DFT results

Calculations on a nearest-neighbor v(Al)–Si(Al) pair in alpha-alumina (charge +1, spin 3/2, about C3 symmetry, nucleus: Al with 6 O at 1.85 to 1.96 Å, 4.0 Å from the atom with the most spin, mean of 3 alike) with PBEsol on HSE06 geometries (remark: the ground state is unsure; the isotropic part lacks core polarization) yield an isotropic ²⁷Al hyperfine coupling a of 1.28 MHz and an axial ²⁷Al hyperfine coupling b (A∥ = a + 2b) of 0.75 MHz.